First-principles data

According to DFT-PBE, NaGa4 in I4/mmm has a near-Fermi-level density of states (DOS, window half-width ≈ 0.2 eV) of 0.239 states/eV per atom.

At the rSCAN level, NbH in I4/mmm shows a near-Fermi-level density of states (DOS, window half-width ≈ 0.2 eV) of 0.418 states/eV per atom and an average Fermi velocity of 5.573 10⁵ m/s.